Task: estimate the r²SCAN+rVV10 result for a single palladium atom on the (111) face of copper.
Answer: nearest-neighbor Cu distance at the saddle point of the minimum-barrier hop 2.39 Å, adatom height at the transition state of the easiest hop, relative to the clean surface's outermost atom 1.88 Å, Bader charge at the transition state for the most favourable hop -0.20 e and magnitude of the adatom's Hirshfeld spin moment at the transition state of the lowest-barrier hop 0.00 μB